Calculated properties

We ran r2SCAN on Mn6ZnGeN2 in No. 123 and found that its maximum local magnetic moment is 3.23 μB, its saturation magnetisation μ_0M_s is 0.01 T and its modulus of the electron spin polarization P(EF) is 5 %. When Sn2Te5 in C2/m is calculated with rev-vdW-DF2, the total magnetic moment per atom is 0.00 μ_B/atom.